First-principles data

Within optB88-vdW, a tin atom occupying a germanium lattice site (Sn_Ge) in Cs2GeClBr5 [I4mm, no. 107] (1 of 4 replaced) (remark: doubtful: it includes the strain energy of another functional's geometry) is found to have a substitution energy of -1.04 eV.
Within r2SCAN, an antimony atom occupying an indium lattice site (Sb_In) in InPd3 [Pm-3m, no. 221] (1 of 8 replaced) is found to have a substitution energy of 0.06 eV.
Within SOGGA11, P substituting for Ge (next to 4 Pt) in Ti4Pt3NiGe4 [Amm2] (1 in 8) (remark: doubtful: it includes the strain energy of another functional's geometry) is found to have a substitution energy of 0.60 eV.
Within vdW-DF2, Mg substituting for Zn (8-fold site) in Au5AgZn4 [P4/mmm] (1 in 16) (remark: doubtful: it includes the strain energy of another functional's geometry) is found to have a substitution energy of -1.39 eV.
A copper atom occupying a titanium lattice site (Cu_Ti) in L12 Al3Ti [Pm-3m, no. 221] (1 of 8 replaced) was studied in PBEsol, where its substitution energy equals 1.56 eV.
Within r2SCAN, an arsenic atom occupying a nitrogen lattice site (As_N) (next to 3 Be and 1 P) in Be2PN3 [Cmc2_1, no. 36] (1 of 18 replaced) (remark: doubtful: the cell isn't fully relaxed) is found to have a substitution energy of 6.72 eV.
Within r2SCAN+SOC, Nb substituting for Ti in Ti4O5 [I4/m] (1 in 16) (remark: doubtful: it includes the strain energy of another functional's geometry) is found to have a substitution energy of 1.80 eV.
Within LDA, S substituting for P (next to 1 Al, 2 Ga and 1 In) in InGa4Al3P8 [P-42m] (1 in 16) (remark: doubtful: it includes the strain energy of another functional's geometry) is found to have a substitution energy of 0.07 eV.
A sodium atom occupying a palladium lattice site (Na_Pd) in pyrite-type PdSe2 (1 of 8 replaced) was studied in r2SCAN+SOC, where its substitution energy equals -1.09 eV.
Within PBEsol, an oxygen atom occupying a nitrogen lattice site (O_N) in Zr2N [I4_1/amd, no. 141] (1 of 10 replaced) is found to have a substitution energy of -1.57 eV.
A nitrogen atom occupying a carbon lattice site (N_C) in GeSiCSn [I2_12_12_1, no. 24] (1 of 8 replaced) was studied in HSE06, where its substitution energy equals -0.31 eV.
A phosphorus atom occupying a carbon lattice site (P_C) (next to 1 H) in ZnC4H2O4 [C2/c, no. 15] (1 of 16 replaced) was studied in PBEsol, where its substitution energy equals 1.28 eV.
A phosphorus atom occupying an oxygen lattice site (P_O) (next to 2 Ge and 1 Si) in ordered Ge0.5Si0.5O2 [Cmmm, no. 65] (1 of 32 replaced) was studied in r2SCAN+rVV10, where its substitution energy equals 9.13 eV.
A barium atom occupying a potassium lattice site (Ba_K) in KFrCl2 [R-3m, no. 166] (1 of 7 replaced) was studied in r2SCAN, where its substitution energy equals 0.39 eV.
An antimony atom occupying a magnesium lattice site (Sb_Mg) (site 3 of 3) in ordered Mg0.375Zn0.625O [R3m, no. 160] (1 of 9 replaced) was studied in HSE06 (remark: doubtful: it includes the strain energy of another functional's geometry), where its substitution energy equals 6.60 eV.
Within LDA, a tin atom occupying a thallium lattice site (Sn_Tl) in TlKTe2 [I4/mcm, no. 140] (1 of 8 replaced) (remark: doubtful: it includes the strain energy of another functional's geometry) is found to have a substitution energy of -0.49 eV.
Within PET-MAD-S 1.6 (machine-learned potential), a bismuth atom occupying a silicon lattice site (Bi_Si) in ordered Si0.5Ge0.5 [Pmmn, no. 59] (1 of 16 replaced) is found to have a substitution energy of 1.33 eV.
Within SevenNet-l3i5 (machine-learned potential), Au substituting for Co (next to 9 Co, 1 Fe and 2 Ni) in FeCo7Ni2 [P-1] (1 in 21) is found to have a substitution energy of 0.85 eV.
A germanium atom occupying a copper lattice site (Ge_Cu) (site 1 of 2) in Cu3AsS4 [I-42m, no. 121] (1 of 12 replaced) was studied in r2SCAN+D3(BJ)-ATM, where its substitution energy equals 1.35 eV.
A gallium atom occupying a silicon lattice site (Ga_Si) (next to 1 C) in Si6CGe5 [C222, no. 21] (1 of 12 replaced) was studied in optB88-vdW (remark: doubtful: it includes the strain energy of another functional's geometry), where its substitution energy equals 0.07 eV.
Within LDA, Si substituting for Se in skippenite (Bi2Se2Te) [R-3m] (1 in 14) (remark: doubtful: it includes the strain energy of another functional's geometry) is found to have a substitution energy of 2.13 eV.
A lutetium atom occupying a niobium lattice site (Lu_Nb) in rhombohedral NbLiO3 [R3c, no. 161] (1 of 8 replaced) was studied in HSE06 (remark: doubtful: it includes the strain energy of another functional's geometry), where its substitution energy equals 3.90 eV.
Within r2SCAN, Be substituting for Si (12-fold site) in TiSi2 [C2/c] (1 in 20) is found to have a substitution energy of -0.11 eV.
Within vdW-DF-C09, substitutional scandium (Sc_Rh) in face-centered cubic Rh (1 of 27 replaced) (remark: doubtful: it includes the strain energy of another functional's geometry) is found to have a substitution energy of -2.14 eV.
Within SCAN+rVV10, a gallium atom occupying a tin lattice site (Ga_Sn) in SnCa6O8 [Fm-3m, no. 225] (1 of 4 replaced) (remark: doubtful: it includes the strain energy of another functional's geometry) is found to have a substitution energy of 2.21 eV.
Within SCAN+rVV10, P substituting for Te (site 2 of 5) in MgHg5SeTe5 [P1] (1 in 15) (remark: doubtful: it includes the strain energy of another functional's geometry) is found to have a substitution energy of 0.94 eV.
Ge substituting for Sb (site 4 of 4) in In5GaAs2Sb4 [Pm] (1 in 8) was studied in HSE06, where its substitution energy equals 0.53 eV.
Gd substituting for Ti in rock-salt TiN [Fm-3m] (1 in 16) was studied in HSE06, where its substitution energy equals 2.40 eV.
Within HSE06, a zinc atom occupying a palladium lattice site (Zn_Pd) (site 2 of 4) in Bi2Pd9Pt [P4/mmm, no. 123] (1 of 18 replaced) is found to have a substitution energy of -0.36 eV.
A bromine atom occupying a fluorine lattice site (Br_F) (2-fold site) in TiRb2F5 [P4/mmm, no. 123] (1 of 20 replaced) was studied in LDA (remark: doubtful: it includes the strain energy of another functional's geometry), where its substitution energy equals 4.00 eV.
Within PBEsol, an indium atom occupying a silicon lattice site (In_Si) (site 2 of 3) in Ir3TiLa2Si4 [C222, no. 21] (1 of 12 replaced) is found to have a substitution energy of 1.79 eV.
S substituting for Te (site 1 of 2) in Y8BTe4Se3 [R-3m] (1 in 8) was studied in HSE06, where its substitution energy equals 0.05 eV.